formula, symmetry, functional, computed E_gap [eV], observed
TaCo2Al5, "I4/mmm, no. 139", DFT-r2SCAN, 0.00, -
silver sulfoiodide, "R3, no. 146", DFT-HSE06, 1.53, "Ag3SI (β, Pm-3m): optical gap 1.11 eV (298 K, annealed, photoacoustic spectroscopy)"
Cs2VO2(AsO4), "Pmc2_1, no. 26", DFT (LDA), 3.34, -
TaOCl2, C2/m, evGW0, 2.60, -